otherwise hydrogen-terminated Ge(001) 2x1 surface, reaction C2H2(g) → C2H2* (addition to dangling bonds; one C atom bonds to each site) at the two atoms of one dimer (bare Ge and bare Ge), surface cell area 2.56 nm² by HSE06-D3(BJ)//r²SCAN+rVV10 (remark: r2SCAN+rVV10 missed its lab check on barriers) -> activation barrier (from the adsorbed state) 0.28 eV, transition-state energy (relative to the separated reactants) -0.25 eV, reverse barrier 1.95 eV
otherwise clean Si(001)-2×1, reaction Ge2H5* → GeH2* + GeH3* (decomposition of an adsorbed fragment; the group's GeH3 moves to a surface Si atom that is bonded to its site, and its Ge atom bonds to a surface Si atom that is bonded to its site) at neighbouring atoms of two dimers in one row (Si-Ge2H5 and Si-H), 2.36 nm² cell by r²SCAN+rVV10 (remark: this method missed its lab check on barriers; a state with two lone dangling bonds may have a lower, spin-polarized form) -> activation barrier 0.52 eV, reverse barrier 0.69 eV